Calculated properties

SrAgBiTe3 (P21/m, monoclinic)
functional: r2SCAN+rVV10
nearest-neighbour spacing d(Ag–Ag): 2.87 Å
closest Ag–Te contact distance: 2.90 Å
closest Bi–Te contact distance: 3.09 Å
closest Sr–Te contact distance: 3.37 Å

PdInF6 (P-1, triclinic)
functional: r²SCAN
closest Pd–F contact distance: 1.96 Å
closest In–F contact distance: 2.03 Å

Na2Nb3Cl9 (C2/m, monoclinic)
functional: r²SCAN
closest Nb–Cl contact distance: 2.45 Å
closest Na–Cl contact distance: 2.82 Å

U2OsAl3 (P63/mmc, hexagonal)
functional: r²SCAN
nearest-neighbour spacing d(Al–Al): 2.65 Å
closest Os–Al contact distance: 2.68 Å
closest U–Al contact distance: 3.09 Å